First-principles data

Crystal	Space group	Case	Functional	Energy relative to the unstrained structure [meV/atom]	Uniaxial stress (tension positive) [GPa]
BeO	P4₂/mnm	uniaxial [001] strain of +1%	PET-MAD-S 1.6 (machine-learned potential)	0.892	4.075